When Cu<sub>2</sub>Co<sub>2</sub>AsSb (P4mm, No. 99) (uniaxially strained by +1.5% along [110], zero transverse strain) is calculated with PBE, the average distance from each atom to its closest neighbor is 2.487 Å, the minimum first-shell coordination distance d<sub>min</sub> of Cu is 2.538 Å and the longest Cu bond length in the first coordination shell is 2.781 Å.
We ran PBE on ScGaN<sub>2</sub> (C2/m, No. 12) (under biaxial strain of +2% in the (001) plane) and found that its mean atomic volume is 11.0 A^3/atom.